Calculated properties

crystal; symmetry; case; method; density of electronic states g(E) within roughly 0.4 eV on either side of the Fermi level [states/eV per atom]
orthorhombic osmium diboride; Pmmn, orthorhombic; neutral B self-interstitial, cell size N_atoms = 24; rSCAN; 0.216
Sr5Si3; I4/mcm, tetragonal; neutral Si-site vacancy (9-fold site), cell size N_atoms = 32; LAK; 0.344
W3GeSi5; Fmm2, orthorhombic; Mo-for-W substitution (next to 1 Ge and 9 Si), 1 in every 9 substituted; PBE; 0.142
Nb2CN; Pmmn, orthorhombic; neutral antisite C on the N sublattice, cell size N_atoms = 32; PBEsol; 0.391
NbMo3S8; Pmm2, orthorhombic; Bi-for-Mo substitution (site 1 of 3), 1 in every 6 substituted; r2SCAN+D3(BJ); 0.350
ZrSc5VTe2; Amm2, orthorhombic; -; PBE; 0.777
germanium; I4_1/amd, tetragonal; neutral lattice vacancy, biaxially strained by +0.5% in the (001) plane, cell of 32 atoms; GFN1-xTB (tight binding); 0.293
Ta8N5; P4/mmm, tetragonal; Sb-for-Ta substitution (site 4 of 4), Sb doping level: 12.5%; r2SCAN+rVV10; 0.441